DFT results

Calculations on an In atom (neighbours O at 2.07, 2.13, 2.14, 2.31, 2.40 and 2.44 Å; nearest metal In at 3.11 Å; 4.79 Å from the defect) at an O vacancy (charge +1; the missing O was bonded to 3 In; nearest metals In at 2.0 Å, In at 2.0 Å, In at 2.4 Å, Ga at 3.2 Å and In at 3.5 Å) in amorphous In-Ga oxide (In:Ga = 1:1) with LAK on r²SCAN geometries (remark: a learned potential made the glass; this form is never the stable one in HSE06) yield a site-projected s spin magnetisation (PAW sphere) of 0.004 electrons, a spin-up minus spin-down p occupancy of the atom's PAW sphere of 0.003 electrons and an atomic d spin population ρ<sub>d</sub> within the PAW radius of 0.001 electrons.

With HSE06 on r²SCAN geometries, we obtain for an In atom (neighbours O at 2.06, 2.09, 2.10, 2.32 and 2.41 Å; nearest metal Ga at 3.03 Å; 2.15 Å from the defect) at an O vacancy (charge +1; the missing O was bonded to 3 In; nearest metals In at 2.0 Å, In at 2.1 Å, In at 2.5 Å, Zn at 3.4 Å and Ga at 3.5 Å) in a-InGaZnO (In:Ga:Zn = 2:3:1) (remark: a learned potential made the glass; this form is never the stable one in HSE06) a site-projected s spin magnetisation (PAW sphere) of 0.034 electrons, a spin-up minus spin-down p occupancy of the atom's PAW sphere of 0.024 electrons and an atomic d spin population ρ<sub>d</sub> within the PAW radius of 0.011 electrons.

Calculations on an In atom (neighbours O at 2.15, 2.18, 2.19, 2.28, 2.29 and 2.34 Å; nearest metal Ga at 3.28 Å; 4.48 Å from the defect) at an O vacancy holding two H (charge +1; as one H on metal and a hydroxyl; the missing O was bonded to 1 In and 2 Ga; nearest metals Ga at 2.0 Å, Ga at 2.2 Å, In at 2.3 Å, Zn at 2.9 Å and Zn at 3.0 Å) in glassy InGaZnO<sub>4</sub> with DFT (r2SCAN) (remark: a learned potential made the glass; it may ionize in a larger cell; this form is never the stable one in HSE06) yield a site-projected s spin magnetisation (PAW sphere) of 0.005 electrons, a spin-up minus spin-down p occupancy of the atom's PAW sphere of 0.000 electrons and an atomic d spin population ρ<sub>d</sub> within the PAW radius of 0.000 electrons.

With LAK on r²SCAN geometries, we obtain for a Zn atom (neighbours O at 1.86, 1.91, 1.98 and 2.09 Å; H at 1.81 Å; nearest metal In at 2.90 Å; 1.81 Å from the defect) at interstitial H (charge 0; as H on metal; nearest metals Zn at 1.8 Å, In at 2.0 Å, Zn at 2.8 Å, Zn at 2.9 Å and Zn at 3.0 Å) in amorphous In-Zn mixed oxide with a molar In-to-Zn ratio of 1:5 (remark: a learned potential made the glass; the structure isn't a minimum in HSE06; this form is never the stable one in HSE06) a site-projected s spin magnetisation (PAW sphere) of -0.012 electrons, a spin-up minus spin-down p occupancy of the atom's PAW sphere of -0.009 electrons and an atomic d spin population ρ<sub>d</sub> within the PAW radius of 0.079 electrons.

With LAK on r²SCAN geometries, we obtain for an In atom (neighbours O at 2.13, 2.17, 2.20, 2.33, 2.39, 2.46 and 2.57 Å; nearest metal Ga at 3.19 Å; 4.17 Å from the defect) at an O vacancy (charge +1; the missing O was bonded to 1 In, 1 Ga and 1 Zn; nearest metals Ga at 1.6 Å, In at 2.0 Å, Zn at 2.4 Å, Zn at 3.2 Å and Zn at 3.3 Å) in amorphous In-Ga-Zn oxide (In:Ga:Zn = 1:1:2) (remark: a learned potential made the glass; this form is never the stable one in HSE06) a site-projected s spin magnetisation (PAW sphere) of 0.003 electrons, a spin-up minus spin-down p occupancy of the atom's PAW sphere of 0.000 electrons and an atomic d spin population ρ<sub>d</sub> within the PAW radius of 0.000 electrons.

Calculations on a Zn atom (neighbours O at 1.92, 1.97 and 1.98 Å; nearest metal Ga at 2.86 Å; 1.73 Å from the defect) at an O vacancy (charge +1; the missing O was bonded to 2 Ga and 2 Zn; nearest metals Zn at 1.7 Å, Ga at 1.8 Å, Ga at 2.2 Å, Zn at 2.9 Å and Ga at 3.6 Å) in amorphous Ga-Zn mixed oxide with a molar Ga-to-Zn ratio of 1:2 with DFT (r2SCAN) (remark: a learned potential made the glass; this form is never the stable one in HSE06) yield a site-projected s spin magnetisation (PAW sphere) of 0.025 electrons, a spin-up minus spin-down p occupancy of the atom's PAW sphere of 0.033 electrons and an atomic d spin population ρ<sub>d</sub> within the PAW radius of 0.018 electrons.

Calculations on an In atom (neighbours O at 2.10, 2.10, 2.10 and 2.26 Å; nearest metal Zn at 2.89 Å; 1.81 Å from the defect) with the most spin in its sphere at an O vacancy (charge +1; the missing O was bonded to 1 In and 3 Zn; nearest metals Zn at 1.7 Å, In at 1.8 Å, Zn at 2.2 Å, Zn at 2.7 Å and In at 3.2 Å) in amorphous In-Zn oxide (In:Zn = 1:2) with HSE06 on r²SCAN geometries (remark: a learned potential made the glass; it may ionize in a larger cell; this form is never the stable one in HSE06) yield a site-projected s spin magnetisation (PAW sphere) of 0.077 electrons, a spin-up minus spin-down p occupancy of the atom's PAW sphere of 0.044 electrons and an atomic d spin population ρ<sub>d</sub> within the PAW radius of 0.011 electrons.

Calculations on an O atom (neighbours Zn at 1.92 Å (which has 4 O), In at 2.05 Å (6 O), Zn at 2.11 Å (4 O), In at 2.22 Å (6 O); 2.54 Å from the defect) at interstitial H (charge 0; as H on metal; nearest metals Zn at 1.7 Å, In at 2.3 Å, In at 2.5 Å, In at 3.1 Å and Zn at 3.2 Å) in amorphous In-Ga-Zn oxide (In:Ga:Zn = 5:1:6) with LAK on r²SCAN geometries (remark: a learned potential made the glass; the structure isn't a minimum in HSE06; this form is never the stable one in HSE06) yield a site-projected s spin magnetisation (PAW sphere) of 0.003 electrons and a spin-up minus spin-down p occupancy of the atom's PAW sphere of 0.089 electrons.

Calculations on an H atom (neighbours Zn at 1.73 Å (which has 3 O), In at 1.91 Å (5 O); nearest O at 2.60 and 2.62 Å; H at 2.18 Å) with the most spin in its sphere at an O vacancy holding two H (charge +1; as two H on metals; the missing O was bonded to 2 In and 2 Zn; nearest metals Zn at 2.1 Å, In at 2.3 Å, In at 2.5 Å, In at 3.0 Å and Zn at 3.3 Å) in amorphous In-Zn mixed oxide with a molar In-to-Zn ratio of 2:1 with HSE06 on r²SCAN geometries (remark: a learned potential made the glass; the structure isn't a minimum in HSE06; this form is never the stable one in HSE06) yield a site-projected s spin magnetisation (PAW sphere) of 0.084 electrons.

Calculations on an In atom (neighbours O at 2.07, 2.08, 2.11 and 2.21 Å; nearest metal In at 2.99 Å; 2.19 Å from the defect) at an O vacancy holding one H (charge 0; as H on metal; the missing O was bonded to 2 In and 1 Zn; nearest metals In at 1.8 Å, Zn at 2.0 Å, In at 2.2 Å, In at 3.5 Å and Ga at 3.5 Å) in a-InGaZnO (In:Ga:Zn = 4:2:3) with HSE06 on r²SCAN geometries (remark: a learned potential made the glass; it may ionize in a larger cell; this form is never the stable one in HSE06) yield a site-projected s spin magnetisation (PAW sphere) of 0.048 electrons, a spin-up minus spin-down p occupancy of the atom's PAW sphere of 0.035 electrons and an atomic d spin population ρ<sub>d</sub> within the PAW radius of 0.008 electrons.

With HSE06 on r²SCAN geometries, we obtain for an In atom (neighbours O at 2.10, 2.11, 2.12, 2.16 and 2.22 Å; nearest metal Ga at 3.08 Å; 2.45 Å from the defect) at an O vacancy (charge +1; the missing O was bonded to 2 In, 1 Ga and 1 Zn; nearest metals Ga at 1.8 Å, In at 2.3 Å, In at 2.4 Å, Zn at 2.5 Å and Ga at 3.2 Å) in amorphous In-Ga-Zn oxide (In:Ga:Zn = 2:1:3) (remark: a learned potential made the glass; it may ionize in a larger cell; this form is never the stable one in HSE06) a site-projected s spin magnetisation (PAW sphere) of 0.011 electrons, a spin-up minus spin-down p occupancy of the atom's PAW sphere of 0.007 electrons and an atomic d spin population ρ<sub>d</sub> within the PAW radius of 0.004 electrons.

With LAK on r²SCAN geometries, we obtain for a Zn atom (neighbours O at 1.88, 1.90, 2.03 and 2.07 Å; nearest metal Zn at 2.86 Å; 2.54 Å from the defect) at an O vacancy (charge +1; the missing O was bonded to 2 Ga and 2 Zn; nearest metals Ga at 1.8 Å, Zn at 2.1 Å, Ga at 2.4 Å, Zn at 2.5 Å and Ga at 3.4 Å) in amorphous Ga-Zn mixed oxide with a molar Ga-to-Zn ratio of 2:1 (remark: a learned potential made the glass; this form is never the stable one in HSE06) a site-projected s spin magnetisation (PAW sphere) of -0.003 electrons, a spin-up minus spin-down p occupancy of the atom's PAW sphere of -0.002 electrons and an atomic d spin population ρ<sub>d</sub> within the PAW radius of 0.006 electrons.

Calculations on a Ga atom (neighbours O at 1.82, 1.82 and 1.87 Å; nearest metal In at 3.20 Å; 1.78 Å from the defect) with the most spin in its sphere at an O vacancy (charge +1; the missing O was bonded to 1 In and 2 Ga; nearest metals Ga at 1.8 Å, Ga at 2.1 Å, In at 2.6 Å, Ga at 3.3 Å and Zn at 3.6 Å) in a-InGaZnO (In:Ga:Zn = 3:2:1) with LAK on r²SCAN geometries (remark: a learned potential made the glass; it may ionize in a larger cell; this form is never the stable one in HSE06) yield a site-projected s spin magnetisation (PAW sphere) of 0.087 electrons, a spin-up minus spin-down p occupancy of the atom's PAW sphere of 0.091 electrons and an atomic d spin population ρ<sub>d</sub> within the PAW radius of 0.004 electrons.

Calculations on a Ga atom (neighbours O at 1.82, 1.85, 1.93 and 2.12 Å; nearest metal Ga at 2.78 Å; 1.74 Å from the defect) with the most spin in its sphere at an O vacancy (charge +1; the missing O was bonded to 2 Ga and 1 Zn; nearest metals Ga at 1.6 Å, Ga at 1.7 Å, Zn at 2.2 Å, Ga at 2.9 Å and Ga at 3.2 Å) in amorphous Ga-Zn oxide (Ga:Zn = 5:1) with HSE06 on r²SCAN geometries (remark: a learned potential made the glass; this form is never the stable one in HSE06) yield a site-projected s spin magnetisation (PAW sphere) of 0.065 electrons, a spin-up minus spin-down p occupancy of the atom's PAW sphere of 0.057 electrons and an atomic d spin population ρ<sub>d</sub> within the PAW radius of 0.013 electrons.

With HSE06 on r²SCAN geometries, we obtain for a Ga atom (neighbours O at 1.82, 1.83, 1.85 and 1.85 Å; nearest metal Ga at 2.96 Å; 2.15 Å from the defect) at an O vacancy holding one H (charge 0; as H on metal; the missing O was bonded to 3 Ga; nearest metals Ga at 2.2 Å, Ga at 2.4 Å, Ga at 2.6 Å, Ga at 3.1 Å and Ga at 3.3 Å) in amorphous Ga2O3 (remark: a learned potential made the glass; this form is never the stable one in HSE06) a site-projected s spin magnetisation (PAW sphere) of -0.001 electrons, a spin-up minus spin-down p occupancy of the atom's PAW sphere of -0.001 electrons and an atomic d spin population ρ<sub>d</sub> within the PAW radius of 0.000 electrons.

Calculations on an In atom (neighbours O at 2.09, 2.09, 2.13, 2.16 and 2.21 Å; nearest metal Ga at 3.11 Å; 3.81 Å from the defect) at an O vacancy (charge +1; the missing O was bonded to 4 In; nearest metals In at 2.2 Å, In at 2.3 Å, In at 2.3 Å, Ga at 3.3 Å and Ga at 3.6 Å) in amorphous In-Ga oxide (In:Ga = 1:2) with DFT (r2SCAN) (remark: a learned potential made the glass; it may ionize in a larger cell; this form is never the stable one in HSE06) yield a site-projected s spin magnetisation (PAW sphere) of 0.004 electrons, a spin-up minus spin-down p occupancy of the atom's PAW sphere of 0.000 electrons and an atomic d spin population ρ<sub>d</sub> within the PAW radius of 0.001 electrons.

Calculations on an In atom (neighbours O at 2.07, 2.11, 2.12 and 2.27 Å; nearest metal In at 3.04 Å; 2.11 Å from the defect) at an O vacancy (charge +1; the missing O was bonded to 3 In; nearest metals In at 2.0 Å, In at 2.1 Å, In at 2.5 Å, In at 3.4 Å and In at 3.7 Å) in glassy In<sub>2</sub>O<sub>3</sub> with DFT (r2SCAN) (remark: a learned potential made the glass; this form is never the stable one in HSE06) yield a site-projected s spin magnetisation (PAW sphere) of 0.038 electrons, a spin-up minus spin-down p occupancy of the atom's PAW sphere of 0.052 electrons and an atomic d spin population ρ<sub>d</sub> within the PAW radius of 0.011 electrons.

With LAK on r²SCAN geometries, we obtain for an In atom (neighbours O at 2.10, 2.16, 2.21, 2.22, 2.25 and 2.34 Å; nearest metal Zn at 2.92 Å; 2.89 Å from the defect) at interstitial H (charge 0; as H on metal; nearest metals Zn at 1.7 Å, Ga at 2.5 Å, Ga at 2.8 Å, Ga at 2.9 Å and In at 2.9 Å) in a-InGaZnO (In:Ga:Zn = 1:2:1) (remark: a learned potential made the glass; this form is never the stable one in HSE06) a site-projected s spin magnetisation (PAW sphere) of -0.001 electrons, a spin-up minus spin-down p occupancy of the atom's PAW sphere of -0.002 electrons and an atomic d spin population ρ<sub>d</sub> within the PAW radius of -0.001 electrons.

With LAK on r²SCAN geometries, we obtain for an O atom (neighbours Ga at 1.91 Å (which has 4 O), Ga at 2.16 Å (5 O), In at 2.21 Å (5 O), In at 2.23 Å (6 O); 3.27 Å from the defect) at an O vacancy (charge +1; the missing O was bonded to 1 In, 2 Ga and 1 Zn; nearest metals In at 2.1 Å, Ga at 2.4 Å, Zn at 2.6 Å, Ga at 2.8 Å and Zn at 3.2 Å) in a-InGaZnO (In:Ga:Zn = 1:4:1) (remark: a learned potential made the glass; this form is never the stable one in HSE06) a site-projected s spin magnetisation (PAW sphere) of 0.010 electrons and a spin-up minus spin-down p occupancy of the atom's PAW sphere of 0.099 electrons.

Calculations on an In atom (neighbours O at 2.14, 2.18, 2.19, 2.20, 2.27 and 2.29 Å; nearest metal Ga at 3.02 Å; 3.91 Å from the defect) at an O vacancy (charge +1; the missing O was bonded to 2 In and 1 Ga; nearest metals In at 1.9 Å, Ga at 2.2 Å, In at 2.2 Å, Zn at 3.8 Å and In at 3.9 Å) in a-InGaZnO (In:Ga:Zn = 2:1:1) with HSE06 on r²SCAN geometries (remark: a learned potential made the glass; this form is never the stable one in HSE06) yield a site-projected s spin magnetisation (PAW sphere) of -0.001 electrons, a spin-up minus spin-down p occupancy of the atom's PAW sphere of -0.001 electrons and an atomic d spin population ρ<sub>d</sub> within the PAW radius of 0.000 electrons.

With LAK on r²SCAN geometries, we obtain for an O atom (neighbours Ga at 1.85 Å (which has 3 O), Zn at 1.95 Å (4 O), Zn at 1.95 Å (3 O); 2.36 Å from the defect) at an O vacancy holding one H (charge 0; as H on metal; the missing O was bonded to 1 Ga and 3 Zn; nearest metals Ga at 1.7 Å, Zn at 2.0 Å, Zn at 2.0 Å, Zn at 2.2 Å and Zn at 3.1 Å) in amorphous Ga-Zn oxide (Ga:Zn = 1:5) (remark: a learned potential made the glass; this form is never the stable one in HSE06) a site-projected s spin magnetisation (PAW sphere) of 0.004 electrons and a spin-up minus spin-down p occupancy of the atom's PAW sphere of 0.046 electrons.

With HSE06 on r²SCAN geometries, we obtain for an In atom (neighbours O at 2.17, 2.23, 2.23, 2.25, 2.28 and 2.31 Å; nearest metal Zn at 2.89 Å; 4.71 Å from the defect) at an O vacancy (charge +1; the missing O was bonded to 1 In and 3 Zn; nearest metals In at 1.9 Å, Zn at 2.2 Å, Zn at 2.5 Å, Zn at 2.5 Å and In at 3.3 Å) in amorphous In-Zn mixed oxide with a molar In-to-Zn ratio of 1:3 (remark: a learned potential made the glass; it may ionize in a larger cell; this form is never the stable one in HSE06) a site-projected s spin magnetisation (PAW sphere) of 0.009 electrons, a spin-up minus spin-down p occupancy of the atom's PAW sphere of 0.001 electrons and an atomic d spin population ρ<sub>d</sub> within the PAW radius of 0.000 electrons.

With DFT (r2SCAN), we obtain for an H atom (neighbours Ga at 1.67 Å (which has 3 O), In at 2.09 Å (4 O), In at 2.43 Å (5 O); nearest O at 2.52 and 2.60 Å) at an O vacancy holding one H (charge 0; as H on metal; the missing O was bonded to 3 In and 1 Ga; nearest metals In at 2.0 Å, Ga at 2.1 Å, In at 2.2 Å, In at 2.3 Å and Zn at 3.2 Å) in a-InGaZnO (In:Ga:Zn = 3:1:2) (remark: a learned potential made the glass; it may ionize in a larger cell; this form is never the stable one in HSE06) a site-projected s spin magnetisation (PAW sphere) of 0.026 electrons.

With HSE06 on r²SCAN geometries, we obtain for a Ga atom (neighbours O at 1.81, 1.82 and 1.82 Å; nearest metal Ga at 2.78 Å; 1.75 Å from the defect) at an O vacancy (charge +1; the missing O was bonded to 2 Ga and 1 Zn; nearest metals Ga at 1.7 Å, Ga at 1.8 Å, Zn at 2.6 Å, Zn at 3.2 Å and Ga at 3.3 Å) in amorphous In-Ga-Zn oxide (In:Ga:Zn = 1:3:6) (remark: a learned potential made the glass; this form is never the stable one in HSE06) a site-projected s spin magnetisation (PAW sphere) of 0.041 electrons, a spin-up minus spin-down p occupancy of the atom's PAW sphere of 0.087 electrons and an atomic d spin population ρ<sub>d</sub> within the PAW radius of 0.014 electrons.